Simulation summary

1. Ti3Pt in #223: DFT (r2SCAN) density of states within about 0.4 eV of the Fermi level 1.165 states/eV per atom
2. NpTe in Fm-3m, Br substituting for Te, 1 in 16: DFT (r2SCAN) density of states within about 0.4 eV of the Fermi level 1.405 states/eV per atom, spin polarisation near the Fermi level 72.05 %, net spin moment of the cell 71.74 μB, largest spin moment on one atom 4.224 μB